Simulation summary

crystal; system; theory; remark; binding energy Eb of the iodine 3d5/2 level with respect to the vacuum level of the surface without adsorbates (calibrated to one measured line) [eV]
bare Si(100), with buckled dimers (p(2×2)); I atom (bonded to Si of the surface) of reacted TiI4 (split into I3Ti (on Si) and I (on Si)), coverage 0.85 per nm²; r2SCAN ΔSCF on r2SCAN+rVV10 geometries; "its lab check passed, but had no case like this; other products may be lower"; 624.43
hydroxylated monoclinic HfO2(-111), with 2.3 terminal OH and 2.3 bridging OH per nm²; "I atom (in HfI2; bonded to Hf) of the adsorbed product of the step O-H* + O-HfI3* → (O)2HfI2* + HI (earlier: HfI4 binds at O-H and loses I as HI), coverage 0.76 per nm²"; r2SCAN ΔSCF on r2SCAN+rVV10 geometries; "its lab check passed, but had no case like this; the product may have lower forms"; 624.15